{"formula": "Sr3YTe4", "sg": "Cmmm, No. 65", "xc": "r2SCAN+rVV10", "theoretical band gap [eV]": 0.00}
{"formula": "CrRhTaO6", "sg": "P42nm, No. 102", "xc": "r2SCAN+U", "average Bader charge of Cr [e]": 1.98, "average Bader charge of Rh [e]": 1.64, "average Bader charge of Ta [e]": 3.04, "average Bader charge of O [e]": -1.11}
{"formula": "LaPt2SbAs", "sg": "P4/nmm, No. 129", "xc": "r2SCAN", "per-atom electron population of the occupied La(5d) states": 2.1, "La 5d-band center vs. EF (occupied states) [eV]": -2.95, "per-atom electron population of the occupied La(4f) states": 0.2, "La 4f-band center vs. EF (occupied states) [eV]": -1.98, "per-atom electron population of the occupied Pt(5d) states": 9.0, "Pt 5d-band center vs. EF (occupied states) [eV]": -3.86}
{"formula": "TlCuTeSe3", "sg": "Cmcm, No. 63", "xc": "HSE06", "theoretical band gap [eV]": 0.00}
{"formula": "TiNb2Ir", "sg": "Ama2, No. 40", "xc": "r2SCAN", "Ti 3d PDOS at EF (states/eV/Ti atom)": 0.76, "Nb 4d PDOS at EF (states/eV/Nb atom)": 0.67, "Ir 5d PDOS at EF (states/eV/Ir atom)": 0.36}
{"formula": "Y2NbNi9", "sg": "P4/mmm, No. 123", "xc": "r2SCAN", "yttrium electric field gradient (Vzz) [×10²¹ V/m²]": -0.76, "asymmetry parameter η of the Y EFG tensor": 0.00, "niobium electric field gradient (Vzz) [×10²¹ V/m²]": -0.88, "asymmetry parameter η of the Nb EFG tensor": 0.00, "Nb quadrupolar coupling magnitude [MHz]": 6.84, "highest nuclear quadrupole resonance frequency of niobium [MHz]": 1.14}
{"formula": "Nd5Co19B6", "sg": "P6/mmm, No. 191", "xc": "r2SCAN", "maximum ρλ over the transport axes [×10⁻¹⁶ Ω m²]": 47.4, "transport spin polarization Pt [%]": 27}
{"formula": "Cs2IrI2Br4", "sg": "I4/mmm, No. 139", "xc": "r2SCAN+rVV10", "volume magnetization μ0M [T]": 0.037, "spin polarization P at the Fermi energy [%]": -100}
{"formula": "Zr3CSe3", "sg": "P21/m, No. 11", "xc": "r2SCAN", "D(EF) [per eV per atom]": 0.24}
{"formula": "C7H16F3NO3S", "sg": "P-1", "xc": "r2SCAN+rVV10", "elastic constant C44 [GPa]": 1.7, "elastic constant C55 [GPa]": 5.9, "elastic constant C66 [GPa]": 4.5, "elastic constant C14 [GPa]": 0.6, "elastic constant C15 [GPa]": 0.9, "elastic constant C16 [GPa]": 0.3}
{"formula": "Y3Ag4Ge4", "sg": "Immm", "xc": "r2SCAN", "maximum ρλ over the transport axes [×10⁻¹⁶ Ω m²]": 58.9}
{"formula": "Mg2Pt9Cu", "sg": "P4/mmm", "xc": "r2SCAN", "per-atom electron population of the occupied Pt(5d) states": 9.0, "Pt 5d-band center vs. EF (occupied states) [eV]": -3.41, "per-atom electron population of the occupied Cu(3d) states": 9.7, "Cu 3d-band center vs. EF (occupied states) [eV]": -2.42}